Computed values

Crystal; Symmetry; Functional; Remark; ΔE_f [eV/atom]
tetragonal Ir₃MoRu₃Ti; #99; HSE; doubtful: it includes the strain energy of another functional's geometry; -0.38
GeTa3C3Sn; Amm2; LDA; doubtful: it includes the strain energy of another functional's geometry; 0.42
monoclinic AsBi₂Ca₄SbZn₂; #8; SCAN+rVV10; doubtful: it includes the strain energy of another functional's geometry; -0.86
tetragonal Au₂SbSc; #139; LDA; -; -0.59